Calculated properties

Compound  Functional  Remark  Log10 of the high-pressure rate constant in s⁻¹ (200 °C)  Log10 of the high-pressure rate constant in s⁻¹ (300 °C)  Log10 of the high-pressure rate constant in s⁻¹ (400 °C)
the gas-phase reaction Mo(OEt)4 → Mo(OH)(OEt)3 + C2H4  transition-state theory on r2SCAN-D4//PBE0-D3(BJ)  not checked against measurements  -12.3  -7.7  -4.5
the gas-phase reaction GaCl2(NHMe) → GaHCl2 + HN=CH2  transition-state theory on PBE0-D3(BJ)  not checked against measurements  -7.5  -4.0  -1.5
gas-phase reaction AlMe2(OEt) → AlMe2(OH) + C2H4  transition-state theory on r2SCAN-D4//PBE0-D3(BJ)  not checked against measurements  -14.6  -9.7  -6.2
the gas-phase reaction Be(NEtMe)2 → BeH(NEtMe) + MeN=CHMe  transition-state theory on ωB97M(2)//PBE0-D3(BJ)  not checked against measurements; the saddle lies below the separated products  -4.8  -1.6  0.6